Simulation summary

O-deficient, Fe-doped monoclinic Hf0.5Zr0.5O2 (P21/c), 18.8% of cation sites holding Fe and 4.69% of O sites empty for charge neutrality, unstressed, disorder represented by a single Hf13Zr13Fe6O61 quasirandom cell; DFT (PBEsol) (remark: not checked against measurements; an electronic state is unsure); ΔE relative to the polar Pca2_1 phase -66.1 meV per formula unit